- Zr2Ag2InSn3 (Fmmm): r2SCAN average distance from Sn to its 12 nearest neighbors 3.113 Å
- SnIn₂Ag₇ (#8): r2SCAN average distance from Sn to its 12 nearest neighbors 3.018 Å, average distance from In to its 12 nearest neighbors 2.992 Å
- SnInAg₈Au₂ (#2): PBEsol average distance from Sn to its 12 nearest neighbors 2.929 Å
- Ti₄C₂SnPb (#10): r2SCAN average distance from Sn to its 12 nearest neighbors 3.112 Å, average distance from Pb to its 12 nearest neighbors 3.116 Å